With r²SCAN+rVV10, we obtain for triclinic C15H16N4O (P-1) a mh* (15° from b) of 3.2 m_e and a m* of holes at 17° from the normal to (100) of 11 m_e.